First-principles data

| compound | system | method | remark | result |
|---|---|---|---|---|
| F⁻-induced Si–C bond rupture in Si(OH)3-CH2CH2SiH3 (a molecular model of SiC or SiCO) in aqueous media | 3 further explicit waters, etchant at 1 mol/L, associative path | r2SCAN-D4/SMD//B3LYP-D4 | this method missed its lab check | free energy of activation ΔG_act (25 °C, max. rise from reactants or any prior minimum) 148.5 kJ mol⁻¹; log10 of the pseudo-first-order Eyring rate constant per bond in s⁻¹ at 25 °C and 1 mol/L etchant -13.2 |
| neutral hydrolysis of the Si–O bond in the Zr silicate model cluster Si(OH)3-OZr(OH)3 in water | 3 further explicit waters, in pure water, an alternative to the lowest path found, associative path | LC-ωPBE-D3(BJ)/SMD//B3LYP-D4 | this method missed its lab check; the metal has fewer neighbors than in many solids, so may react far more easily than its film; the metal may hold too few waters; forms with a further bridge, which can be much lower, were left out | free energy of activation ΔG_act (25 °C, max. rise from reactants or any prior minimum) 81.8 kJ mol⁻¹ |